Calculated properties

compound, symmetry, system, functional, remark, result
Y3Rh2AgIn3, "P-62m, No. 189", -, r²SCAN, -, a 7.670 angstrom; c-axis length 3.841 angstrom
hexagonal Pd2Ge, -, "Al_Pd center (4-fold site), x_Al = 5.56%", r²SCAN, -, "a 6.834 angstrom; c-axis length 3.366 angstrom; ⟨d_NN⟩ (dopant site, 4-fold coordination) 2.626 angstrom; ΔV/V (per-atom volumes) 0.538 %"
In5Al3As8, "P222, No. 16", -, r²SCAN, -, a 5.936 angstrom; lattice constant b 5.946 angstrom; c-axis length 11.87 angstrom
BaPdSn3, -, "(100)-oriented slab, roughly 10 angstroms thick", PBEsol, -, a 4.878 angstrom; lattice constant b 11.12 angstrom; average distance from each atom to its closest neighbor 2.831 angstrom; thickness between the outermost atoms 7.562 angstrom
BaAlBO3F2, P-62c, "P substituting for O, 1 in 18", HSE06, -, a 4.951 angstrom; c-axis length 9.746 angstrom; average distance from the dopant atom to the nearest neighboring atom 1.878 angstrom; ΔV/V (per-atom volumes) 6.050 %
HfNb4N5, "I4/m, No. 87", "O_N center (next to 2 Hf and 4 Nb), 1 of 20 replaced", r²SCAN, -, "a 7.100 angstrom; c-axis length 4.373 angstrom; ⟨d_NN⟩ (dopant site, 6-fold coordination) 2.370 angstrom; ΔV/V (per-atom volumes) 0.243 %"
Cu3SbSe4, "Pmn2_1, No. 31", -, r²SCAN, -, a 7.968 angstrom; lattice constant b 6.886 angstrom; c-axis length 6.595 angstrom
In2Ga4Te5Se, -, "As substituting for Te (site 3 of 5) in a sheet, 1 in 15", r²SCAN, -, "a 4.129 angstrom; lattice constant b 23.85 angstrom; thickness between the outermost atoms 5.443 angstrom; ⟨d_NN⟩ (dopant site, 3-fold coordination) 2.619 angstrom; per-atom area change ΔA/A_0 -1.414 %"
tantalum diselenide (TaSe2), "P-6m2, No. 187", "Re_Ta center (site 3 of 3), 1 of 12 replaced", r²SCAN+D3(BJ), -, "a 3.428 angstrom; c-axis length 25.68 angstrom; ⟨d_NN⟩ (dopant site, 6-fold coordination) 2.535 angstrom; ΔV/V (per-atom volumes) -0.990 %"
GaAl4NAs4, "Cm, No. 8", "Te_As center (site 1 of 4), 1 of 20 replaced", r²SCAN, -, "a 12.76 angstrom; lattice constant b 3.845 angstrom; c-axis length 9.422 angstrom; ⟨d_NN⟩ (dopant site, 4-fold coordination) 2.668 angstrom; ΔV/V (per-atom volumes) 1.091 %"
YRuRh2C, "Cmmm, No. 65", "Co_Rh center, 1 of 12 replaced", r²SCAN, -, "a 5.867 angstrom; lattice constant b 5.867 angstrom; c-axis length 4.113 angstrom; ⟨d_NN⟩ (dopant site, 2-fold coordination) 1.972 angstrom; ΔV/V (per-atom volumes) -0.592 %"
delafossite silver indium oxide, -, "Ir_In center, 1 of 7 replaced", r²SCAN, -, "a 3.266 angstrom; c-axis length 18.88 angstrom; ⟨d_NN⟩ (dopant site, 6-fold coordination) 2.065 angstrom; ΔV/V (per-atom volumes) -1.480 %"
ScWF6, "Fm-3m, No. 225", "Nb_W center, 1 of 4 replaced", r²SCAN, "doubtful: a missing or small moment may come from starting with too little spin, or none", "a 8.129 angstrom; ⟨d_NN⟩ (dopant site, 6-fold coordination) 2.025 angstrom; ΔV/V (per-atom volumes) 0.326 %"
Sc3Ni8In, "R3m, No. 160", -, r²SCAN, -, a 4.836 angstrom; c-axis length 23.76 angstrom
Al2SnWO8, "Cm, No. 8", -, PBEsol, -, a 12.21 angstrom; lattice constant b 3.785 angstrom; c-axis length 6.472 angstrom
cuprous telluride (Cu2Te), "C2/m, No. 12", -, r²SCAN+D3(BJ), -, a 7.775 angstrom; lattice constant b 3.890 angstrom; c-axis length 7.405 angstrom
SnSTe, "R3m, No. 160", -, r²SCAN, -, a 7.902 angstrom; c-axis length 19.15 angstrom
K2Mg2AsSb, "P4mm, No. 99", -, HSE06, -, a 4.682 angstrom; c-axis length 8.062 angstrom; ρ 3.040 g/cm³; average distance from each atom to its closest neighbor 3.043 angstrom; average distance between Sb and its 4 nearest neighbours 2.883 angstrom
stannite copper zinc tin sulfide, -, "Ta_Zn center, 1 of 4 replaced", r²SCAN, -, "a 5.536 angstrom; c-axis length 10.64 angstrom; ⟨d_NN⟩ (dopant site, 4-fold coordination) 2.295 angstrom; ΔV/V (per-atom volumes) 2.870 %"
CdZn3Se4, Cm, "Al substituting for Zn (site 1 of 3), 1 in 12", r²SCAN, -, "a 15.17 angstrom; lattice constant b 4.101 angstrom; c-axis length 7.127 angstrom; ⟨d_NN⟩ (dopant site, 4-fold coordination) 2.439 angstrom; ΔV/V (per-atom volumes) 1.407 %"
Y2HfGa2, "P4/mbm, No. 127", -, r²SCAN, -, a 7.341 angstrom; c-axis length 4.321 angstrom; ρ 7.072 g/cm³; average distance from each atom to its closest neighbor 2.818 angstrom; shortest interatomic distance 2.605 angstrom
Sc3AgIn2, "P-3m1, No. 164", "Zn_Ag center, 1 of 6 replaced", r²SCAN, -, "a 4.957 angstrom; c-axis length 12.15 angstrom; ⟨d_NN⟩ (dopant site, 14-fold coordination) 3.216 angstrom; ΔV/V (per-atom volumes) -0.402 %"
PuRhGa, "P31m, No. 157", -, PBEsol, not the ground state, a 6.945 angstrom; c-axis length 3.932 angstrom
Mo4CoGaS8, "F-43m, No. 216", -, r²SCAN, -, a 9.906 angstrom; ρ 5.254 g/cm³; average distance from each atom to its closest neighbor 2.231 angstrom; average distance from S to the nearest atom 2.195 angstrom